Simulation summary

According to optB88-vdW//r²SCAN+rVV10, the reaction MoO2Cl2 → MoO2Cl* + Cl* at a full inhibitor layer of aniline (bound by aniline → C6H6N* + ½ H2; 2.0 per nm²), less one molecule per cell, on bare Co(0001) surface (1.47 nm² cell) (remark: not checked against measurements; from a constrained structure, not a true saddle) has a TS energy relative to separated reactants of -2.39 eV and an activation barrier relative to the adsorbed state of 0.32 eV. At the optB88-vdW//r²SCAN+rVV10 level, the reaction Ru(tmm)(CO)3 → Ru(tmm)(CO)2* + CO (Ru(tmm)(CO)3 = tricarbonyl(trimethylenemethane)ruthenium) at a full inhibitor layer of butylphosphonic acid (bound by BuPO3H2 + H* → PC4H10O3* + H2; 5.1 per nm²) on Si(100)-(2×1), with one H on each dimer atom (1.18 nm² cell) (remark: not checked against measurements; a surface atom is drawn up, over an unknown barrier; from a constrained structure, not a true saddle; its electronic state is in doubt; other bonds change too) shows a TS energy relative to separated reactants of 4.62 eV, an activation barrier relative to the adsorbed state of 5.23 eV and a ΔE‡ shift of the TS level by the inhibitor (inhibited − uninhibited, best site on each) of 3.55 eV. According to optB88-vdW//r²SCAN+rVV10, the reaction HfCp(NMe2)3 → Hf(C5H5)(NMe2)2* + NMe2* (HfCp(NMe2)3 = (cyclopentadienyl)tris(dimethylamido)hafnium) at a full inhibitor layer of C6H6 (bound by C6H6 → C6H5* + ½ H2; 2.7 per nm²) on bare W(110) (1.48 nm² cell) (remark: not checked against measurements; from a constrained structure, not a true saddle; the inhibitors move aside, over an unknown barrier) has a TS energy relative to separated reactants of 1.98 eV, an activation barrier relative to the adsorbed state of 3.04 eV and a ΔE‡ shift of the TS level by the inhibitor (inhibited − uninhibited, best site on each) of 4.22 eV. At the rev-vdW-DF2 on r²SCAN+rVV10 geometries level, the reaction Si-O + NH3 → Si-NH2 + H-O of one molecule with one Si-O bond in amorphous Si36F8O68 representing fluorosilicate glass (SiOF) with 7 at.% F (at one 1.62 Å bond picked as typical, with the attacked Si bonded to 4 O, and the leaving O to 2 Si at an angle of 142° to the bond) (remark: barely checked against measurements; the glass is a bond-switching model; probably about 0.2 eV too low, to judge by coupled cluster on molecules) shows an E(TS) − E(free molecule) − E(empty glass) of 1.37 eV. At the ωB97M-V//r²SCAN+rVV10 level, the reaction O-H* + Ru(EtCp)2 → O-Ru(EtCp)* + EtCpH (Ru(EtCp)2 = bis(ethylcyclopentadienyl)ruthenium) at a full inhibitor layer of bis(dimethylamino)dimethylsilane (bound by SiMe2(NMe2)2 + H* → SiC4H12N* + C2H7N; 2.3 per nm²) on hydroxylated monoclinic ZrO2(-111) with 4.5 bridging OH nm⁻² (1.33 nm² cell) (remark: not checked against measurements; from a constrained structure, not a true saddle; the reference layer relaxed to a lower form) shows a TS energy relative to separated reactants of 6.29 eV, an activation barrier relative to the adsorbed state of 6.96 eV and a ΔE‡ shift of the TS level by the inhibitor (inhibited − uninhibited, best site on each) of 5.28 eV. At the r²SCAN+rVV10 level, the reaction Mo(NtBu)2(NMe2)2 → Mo(NtBu)2(NMe2)* + NMe2* (Mo(NtBu)2(NMe2)2 = bis(tert-butylimido)bis(dimethylamido)molybdenum) at a full inhibitor layer of butylphosphonic acid (bound by BuPO3H2 → PC4H10O3* + ½ H2; 5.9 per nm²) on bare Mo(110) surface (1.54 nm² cell) (remark: not checked against measurements; a structure isn't fully relaxed; a surface atom is drawn up, over an unknown barrier; an inhibitor lifts off the surface, over an unknown barrier; from a constrained structure, not a true saddle; includes a rearrangement of the surface; its electronic state is in doubt; the inhibitors move aside, over an unknown barrier) shows a TS energy relative to separated reactants of 4.42 eV, an activation barrier relative to the adsorbed state of 5.04 eV and a ΔE‡ shift of the TS level by the inhibitor (inhibited − uninhibited, best site on each) of 9.08 eV. At the rev-vdW-DF2 on r²SCAN+rVV10 geometries level, the reaction Si-O + CH3OH → Si-OCH3 + H-O of one molecule with one Si-O bond in amorphous organosilicate dielectric (SiCOH) averaging 0.67 methyl groups per silicon atom (simulated as Si27C18O45H54) (at one 1.62 Å bond picked as typical, with the attacked Si bonded to 4 O, and the leaving O to 2 Si at an angle of 145° to the bond) (remark: barely checked against measurements; the glass is a bond-switching model; probably about 0.2 eV too low, to judge by coupled cluster on molecules) shows an E(TS) − E(free molecule) − E(empty glass) of 1.25 eV and an activation energy E_a from the lowest-energy pre-reaction state at the bond of 1.73 eV. At the PBE0-D3(BJ) on r²SCAN+rVV10 geometries level, the reaction Si-O + HF → Si-F + H-O of one molecule with one Si-O bond in organosilicate glass (SiCOH) with one methyl group to each Si (modelled as Si22C22O33H66) (at one 1.63 Å bond picked for a low product, with the attacked Si bonded to 3 O and 1 C, and the leaving O to 2 Si at an angle of 135° to the bond) (remark: barely checked against measurements; the glass is a bond-switching model; probably about 0.2 eV too low, to judge by coupled cluster on molecules) shows an E(TS) − E(free molecule) − E(empty glass) of 0.83 eV and an activation energy E_a from the lowest-energy pre-reaction state at the bond of 0.96 eV. At the optB88-vdW//r²SCAN+rVV10 level, the reaction Ru(chd)(CO)3 → C9H7O3Ru* + H* (by C-H scission; Ru(chd)(CO)3 = tricarbonyl(1,3-cyclohexadiene)ruthenium) at a full inhibitor layer of acetylacetone (enol) (bound by Hacac → C5H7O2* + ½ H2; 2.5 per nm²) on bare Ru(0001) (1.57 nm² cell) (remark: not checked against measurements; the inhibitors move aside, over an unknown barrier) shows a TS energy relative to separated reactants of 0.47 eV, an activation barrier relative to the adsorbed state of 1.37 eV, a ΔE‡ shift of the TS level by the inhibitor (inhibited − uninhibited, best site on each) of 2.60 eV and a reaction energy with the products still adsorbed, referenced to the separated reactants of 0.10 eV. According to ωB97M-V//r²SCAN+rVV10, the reaction O-H* + HfCl4 → O-HfCl3* + HCl at a full inhibitor layer of bis(dimethylamino)dimethylsilane (bound by SiMe2(NMe2)2 + H* → SiC4H12N* + C2H7N; 1.8 per nm²), less one molecule per cell, on amorphous Al2O3 with 7.2 OH per nm² (1.11 nm² cell) (remark: not checked against measurements; one patch of a glass that a learned potential made; the slab has a lower form) has a TS energy relative to separated reactants of -1.93 eV, an activation barrier relative to the adsorbed state of 0.98 eV, a ΔE‡ shift of the TS level by the inhibitor (inhibited − uninhibited, best site on each) of -0.01 eV, a reaction energy with the products still adsorbed, referenced to the separated reactants of -1.99 eV and a reaction energy from the separated reactants to the separated products of -1.74 eV. According to rev-vdW-DF2 on r²SCAN+rVV10 geometries, the reaction Si-O + NH3 → Si-NH2 + H-O of one molecule with one Si-O bond in SiO2 glass of ordinary density modelled by the bond-switching method (mean over 3 typical bonds) (remark: barely checked against measurements; the glass is a bond-switching model; probably about 0.2 eV too low, to judge by coupled cluster on molecules; at some sites the attacked bond doesn't fully break) has an E(TS) − E(free molecule) − E(empty glass) of 1.80 eV. According to r²SCAN+rVV10, the reaction [C4H9S]* + HfCl4 → Cl* + [C4H9S]HfCl3 at a full inhibitor layer of butanethiol (bound by BuSH → C4H9S* + ½ H2; 5.6 per nm²) on clean TiN (100) facet (1.78 nm² cell) (remark: not checked against measurements; from a constrained structure, not a true saddle; the reference layer relaxed to a lower form; the top may be a constrained point on the way into the layer) has a TS energy relative to separated reactants of 2.29 eV. At the HSE06-D3(BJ)//r²SCAN+rVV10 level, the reaction [CH3S]* + HfCp(NMe2)3 → NMe2* + [CH3S]Hf(C5H5)(NMe2)2 (HfCp(NMe2)3 = (cyclopentadienyl)tris(dimethylamido)hafnium) at a full inhibitor layer of methanethiol (bound by MeSH + OH* → CH3S* + H2O; 3.3 per nm²), less one molecule per cell, on amorphous HfO2 with 6.7 OH per nm² (1.19 nm² cell) (remark: not checked against measurements; one patch of a glass that a learned potential made) shows a TS energy relative to separated reactants of -0.24 eV, an activation barrier relative to the adsorbed state of 1.26 eV, a reaction energy with the products still adsorbed, referenced to the separated reactants of -1.09 eV and a reaction energy from the separated reactants to the separated products of 0.20 eV. According to optB88-vdW//r²SCAN+rVV10, the reaction Si(nPr)(OMe)3 → Si(nPr)(OMe)2* + OMe* (Si(nPr)(OMe)3 = trimethoxy(propyl)silane) on pristine C54-TiSi2(001) (1.57 nm² cell) (remark: r2SCAN+rVV10 missed its lab check on barriers; the slab has a lower form) has a TS energy relative to separated reactants of -2.09 eV. According to r²SCAN+rVV10, the reaction P-O + HCl → P-Cl + H-O of one molecule with one P-O bond in phosphosilicate glass (PSG) with P:Si = 1:8 (Si32P4O74 model) (at one 1.6 Å bond picked for a low transition state, with the attacked P bonded to 4 O, and the leaving O to 2 P at an angle of 133° to the bond) (remark: barely checked against measurements; the glass is a bond-switching model; other bonds change too; probably about 0.2 eV too low, to judge by coupled cluster on molecules; the highest of 2 saddles; a higher saddle may lie on the way) has an E(TS) − E(free molecule) − E(empty glass) of 1.19 eV and an activation energy E_a from the lowest-energy pre-reaction state at the bond of 1.52 eV. At the ωB97M-V//r²SCAN+rVV10 level, the reaction [C5H7O2]* + Mo(CO)6 → [C5H7O2]Mo(CO)5* + CO at a full inhibitor layer of acetylacetone (enol) (bound by Hacac + NH2* → C5H7O2* + NH3; 3.4 per nm²), less one molecule per cell, on amorphous Si3N4 with 4.3 NH2 and 4.3 NH per 100 Å² of surface (1.16 nm² cell) (remark: not checked against measurements; an unconfirmed saddle; its edge-sharing tetrahedra may be unusually reactive; one patch of a glass that a learned potential made; the slab has a lower form) shows a TS energy relative to separated reactants of 0.64 eV and an activation barrier relative to the adsorbed state of 1.36 eV.